First-principles data

Formula  Symmetry  Case  Functional  Remark  Result
Ga3InAs2Sb2  Cm, No. 8  -  PBEsol  -  calculated energy band gap 0.00 eV
MoN  P3m1, No. 156  Pb substituting for Mo (Pb_Mo), on 1 of 18 sublattice sites  PBEsol  -  electronic density of states near the Fermi level (within about 0.4 eV) 0.524 states/eV per atom
Zn4Mg6Sr  P-6m2, No. 187  Al substituting for Mg (Al_Mg) (12-fold site), on 1 of 18 sublattice sites  PET-OMat-S (machine-learned potential)  -  substitution energy -0.01 eV
PtTa  Pmma, No. 51  (001) face, 14.9 Å thin film  r2SCAN  -  workfunction 4.05 eV
PtBr2I2  P-1, No. 2  neutral Br vacancy (V_Br) (site 2 of 2), 30-atom supercell, elemental reference states  r2SCAN+D3(BJ)  -  defect formation enthalpy ΔH_f 1.25 eV
Al6Ag2AsP3Te4  Fmm2, No. 42  -  HSE06  -  enthalpy of formation -0.55 eV per atom
GaK3H6  Fm-3m, No. 225  -  SG4  -  enthalpy of formation -0.05 eV per atom
AcCsS2  R-3m, No. 166  (11-20) face, 8.9 Å thin film  r2SCAN  -  conduction band minimum below the vacuum level 1.36 eV
Ni2Ru2Mo  I4mm, No. 107  (110) face, 3.7 Å thin film  HISS  -  electronic density of states near the Fermi level (within about 0.2 eV) 0.743 states/eV per atom
Ta2Nb2Ru5Co  Cm  -  r2SCAN  -  average distance between Nb and its 8 nearest neighbours 2.679 Å; average distance between Ta and its 8 nearest neighbours 2.679 Å
Ni2MoW5  P-4m2, No. 115  -  PET-OMat-S (machine-learned potential)  -  bulk modulus K 268 GPa
SnGeSi2O8  P1, No. 1  -  SevenNet-0 (machine-learned potential)  -  enthalpy of formation -2.17 eV per atom
CsCl-type RuTi  -  Sc substituting for Ru (Sc_Ru), 25% Sc substitution  r2SCAN  -  electronic density of states near the Fermi level (within about 0.4 eV) 0.909 states/eV per atom
ZnCaSr4  P4/mmm, No. 123  (101) face, 11.5 Å thin film  PBEsol  -  mean nearest-neighbour (NN) spacing 3.520 Å; vertical distance between the film's topmost and bottommost nuclei 10.24 Å; min. internuclear distance 3.116 Å
Hf4GeC2P  P-6m2, No. 187  Si substituting for C (Si_C), on 1 of 8 sublattice sites  SG4  -  electronic density of states near the Fermi level (within about 0.4 eV) 0.320 states/eV per atom
Ba2Se3  I41md, No. 109  (110) face, 6.4 Å thin film  HISS+SOC  -  IP 4.77 eV
Ti6Rh7Al16  Fm-3m  Nb substituting for Ti, 1 in 6  r2SCAN  -  a-axis length 12.04 Å; average distance from the dopant site to its 16 nearest neighbors 3.049 Å; relative change in volume per atom -0.015 %
Nb3Ru  Cmcm  (001) surface, 4.5 Å film  LDA  doubtful: it includes the strain energy of another functional's geometry  γ_surf 2.78 J/m²
AuLa2Ge  P4/mmm, No. 123  (110) face, 7.7 Å thin film  HSE06  doubtful: it includes the strain energy of another functional's geometry  γ_surf 0.72 J/m²
CrSeBr  P3m1, No. 156  two-dimensional (2D) nanosheet, layer number N = 1  rVV10  -  enthalpy of formation -0.67 eV per atom
Sn4Cd2Pb2TeS7  Cm, No. 8  -  HSE06  doubtful: it includes the strain energy of another functional's geometry  enthalpy of mixing ΔH_mix from the Imma end members PbCdSn2Te4 and PbCdSn2S4 3.295 meV per atom
KTlTe2  I4/mcm  Sb substituting for Te, 1 in 16  PBEsol+D3(BJ)  -  total spin moment per cell 1.043 μ_B; maximum spin magnetic moment on a single atom 0.614 μ_B
InSc4N5  R-3m, No. 166  neutral Sc vacancy (V_Sc) (site 1 of 2), 30-atom supercell, elemental reference states  SevenNet-0 (machine-learned potential)  -  defect formation enthalpy ΔH_f 7.20 eV
SnZn2As3  Cc, No. 9  -  PBEsol  -  wavenumber of the lowest-lying optical phonon at the Brillouin zone centre (negative if imaginary) 47.36 1/cm